First-principles data

compound & symmetry & theory & result \\
\hline
vanadium(II) phosphate (V3(PO4)2) & Cmc21, no. 36 & r2SCAN+U & density 3.76 g/cm³; energy above competing phases 55 meV/atom \\
LiV6O7 & R-3m, no. 166 & r²SCAN & formation energy -2.3 eV per atom \\